Crystal  Case  Method  Remark  Free energy of adsorption with harmonic vibrational contributions at 200 °C and 10 Pa [eV]  Free energy of adsorption with harmonic vibrational contributions at 300 °C and 10 Pa [eV]  Free energy of adsorption with harmonic vibrational contributions at 400 °C and 10 Pa [eV]
MoO2(acac)2 adsorbed on Mo(110)  acac: acetylacetonate  r2SCAN+rVV10//rev-vdW-DF2  the same calculation in rev-vdW-DF2 missed its lab check on binding energies; some starts fell apart, so it may be short-lived  -5.02  -4.66  -4.31